Simulation summary

r²SCAN+rVV10 with dielectric-dependent hybrid r²SCAN band edges gives the AgGaSe2(103) [I-42d]/AgInS2(103) [I-42d] heterojunction, coincidence cell 4 (remark: not checked against measurements) a valence band offset ΔEv (positive if lower in AgInS2) of 0.39 eV and a conduction band offset ΔEc (positive if lower in AgInS2) of 0.23 eV.

r²SCAN+rVV10 with HSE06 band edges gives the RbBr(110) [Fm-3m]/InAs(110) [F-43m] heterojunction a valence band offset ΔEv (positive if lower in InAs) of -2.30 eV and a conduction band offset ΔEc (positive if lower in InAs) of 2.77 eV.

r²SCAN with HSE06 band edges predicts that ZrSi2 on CdS(10-10) (remark: this method failed a lab check: a barrier's change between two contacts on one III–V crystal; this method failed a lab check: a barrier's change between two nitrides or other such compounds on Si or Ge) has a φBn of 0.23 eV and a φBp of 1.93 eV.

r²SCAN+rVV10 gives a Be(0001)/TiN(001) stack (remark: this method failed its lab check) an interface separation energy of 1.79 J/m2, an effective work of adhesion min(W_sep, 2γ_metal) of 1.79 J/m2 and a θc of 96 deg.

r²SCAN with HSE06 band edges gives CaMg2 on an AlGaN2(0001) substrate (remark: this method failed its lab check) a φBn of 1.12 eV and a φBp of 3.07 eV.

r²SCAN+rVV10 with HSE06 band edges gives the RbSmS2(10-14) [R-3m]/ZrO2(110) [Pca21] heterojunction (remark: 4f levels left out) a valence band offset ΔEv (positive if lower in ZrO2) of 2.05 eV and a conduction band offset ΔEc (positive if lower in ZrO2) of -0.36 eV.

r²SCAN with HSE06 band edges predicts that Hf4CuSi4 on a c-BN(110) substrate (remark: this method failed its lab check) has a φBn of 2.93 eV and a φBp of 2.85 eV.

r²SCAN+rVV10 predicts that Nb3B2(110) [P4/mbm] on a ScRh3(110) [Pm-3m] substrate has a work of separation per unit area of 5.28 J/m2, a shortest nearest-neighbour distance across the interface of 2.03 Å and a contact potential of 0.50 eV.

r²SCAN+rVV10 gives a Ni(111)/ZnO(10−10) stack (remark: this method failed a lab check: a work of adhesion's change between two substrates) an interface separation energy of 1.87 J/m2, an effective work of adhesion min(W_sep, 2γ_metal) of 1.87 J/m2 and a θc of 104 deg.

r²SCAN+rVV10 with HSE06 band edges predicts that the MoS2(0001) [R3m]/Zn3P2(101) [P42/nmc] heterojunction has a valence band offset ΔEv (positive if lower in Zn3P2) of -0.65 eV and a conduction band offset ΔEc (positive if lower in Zn3P2) of -0.41 eV.

r²SCAN+rVV10 with HSE06 band edges predicts that the NaO(10-10) [P-62m]/BaHCl(001) [P4/nmm] heterojunction has a valence band offset ΔEv (positive if lower in BaHCl) of 0.00 eV and a conduction band offset ΔEc (positive if lower in BaHCl) of -0.46 eV.

r²SCAN+rVV10 with HSE06 band edges gives Ti(0001) on SrHfO3(001) (orthorhombic perovskite structure) a φBn of 0.97 eV.

r²SCAN+rVV10 predicts that a Re(0001)/C-terminated W2C(110) stack has an interface separation energy of 4.24 J/m2, an effective work of adhesion min(W_sep, 2γ_metal) of 4.24 J/m2, a θc of 71 deg and an equilibrium interface separation deq of 1.60 Å.

r²SCAN+rVV10 with HSE06 band edges gives the MgSe(100) [Fm-3m]/Sr3V2O8(01-12) [R-3m] heterojunction a valence band offset ΔEv (positive if lower in Sr3V2O8) of 3.33 eV and a conduction band offset ΔEc (positive if lower in Sr3V2O8) of 0.63 eV.

r²SCAN+rVV10 gives I4/mmm In(101) on Pnma GeSe(100) (remark: this method failed a lab check: work of separation) a work of separation per unit area of 0.54 J/m2.

r²SCAN with HSE06 band edges predicts that NiAs on an AlGaAs2(001) substrate (remark: this method failed a lab check: a barrier's change between two contacts on one III–V crystal; this method failed a lab check: a barrier's change between two nitrides or other such compounds on Si or Ge) has a φBn of 1.02 eV and a φBp of 0.72 eV.